Simulation summary

Zr2NbVC2N2 [Pmm2, No. 25], 1 + 1 superlattice by r2SCAN meta-GGA -> mean V–neighbor distance (6 nearest neighbors) 2.206 Å